monoclinic BeCd2 (C2/c)
functional: DFT (r2SCAN)
remark: doubtful: it includes the strain energy of another functional's geometry
ΔE_f: 0.27 eV per atom

orthorhombic Pb4SnSeTe4 (Imm2)
functional: DFT (PBEsol)
remark: doubtful: it includes the strain energy of another functional's geometry
ΔE_f: -0.37 eV per atom

monoclinic Pd2Au3CuSbSi3 (Pm)
functional: DFT (PBEsol)
ΔE_f: -0.09 eV per atom

Hf4Se3Te5 (P3m1)
functional: SCAN
remark: doubtful: it includes the strain energy of another functional's geometry
ΔE_f: -1.08 eV per atom

chalcopyrite magnesium silicon nitride
functional: DFT (PBE)
ΔE_f: -1.16 eV per atom

orthorhombic Hf3VO8 (C222)
functional: DFT (r2SCAN)
remark: doubtful: it includes the strain energy of another functional's geometry
ΔE_f: -3.51 eV per atom

monoclinic TaGaAs (C2)
functional: MACE-MPA-0 (machine-learned potential)
ΔE_f: -0.23 eV per atom

1T-titanium diselenide
functional: DFT-LDA
ΔE_f: -1.18 eV per atom

tetragonal Ni3Zn2Ga (P4/mmm)
functional: DFT-LDA
remark: doubtful: it includes the strain energy of another functional's geometry
ΔE_f: -0.29 eV per atom

hexagonal CrNi3 (P-6m2)
functional: SevenNet-l3i5 (machine-learned potential)
ΔE_f: 0.01 eV per atom

orthorhombic MgZn2O3 (Imm2)
functional: SevenNet-l3i5+D3(BJ) (machine-learned potential)
ΔE_f: -1.86 eV per atom

monoclinic Ga2AlInAs2BiSb (Pm)
functional: DFT (r2SCAN)
remark: doubtful: it includes the strain energy of another functional's geometry
ΔE_f: -0.27 eV per atom

HfTiSe2Te2 (Pm), sheet, 1 layer
functional: r2SCAN+D3(BJ)
ΔE_f: -1.07 eV per atom

Mg4Sn2SiGeN8 (P1)
functional: DFT (PBE)
remark: doubtful: it includes the strain energy of another functional's geometry
ΔE_f: -0.49 eV per atom

monoclinic TiSnSe4 (P2_1/m)
functional: PBE+D3(BJ)
ΔE_f: -0.70 eV per atom

orthorhombic SrPbHfTiO6 (Pmmm)
functional: WC
remark: doubtful: it includes the strain energy of another functional's geometry
ΔE_f: -3.00 eV per atom

ilmenite-type zinc metagermanate (R-3)
functional: DFT (PBEsol)
ΔE_f: -1.65 eV per atom

monoclinic Ti2GeO6 (C2)
functional: DFT (PBEsol)
ΔE_f: -2.59 eV per atom

YMn6SnSi3Ge2 (P-6m2)
functional: MACE-MPA-0 (machine-learned potential)
ΔE_f: -0.32 eV per atom

monoclinic ZrVS2Se2 (Pm), two-dimensional structure, 1-layer slab
functional: PBE+D3(BJ)
ΔE_f: -0.99 eV per atom

orthorhombic Ti3Co2PdGe3 (Amm2)
functional: DFT-LDA
remark: doubtful: it includes the strain energy of another functional's geometry
ΔE_f: -0.70 eV per atom

orthorhombic SnGeSc4Te8 (C222)
functional: DFT (PBE)
ΔE_f: -0.83 eV per atom

rhombohedral CdSnTe3 (R3m)
functional: DFT (PBE)
ΔE_f: -0.17 eV per atom

rhombohedral ScInN2 (R-3m)
functional: DFT (PBE)
remark: doubtful: it includes the strain energy of another functional's geometry
ΔE_f: -0.76 eV per atom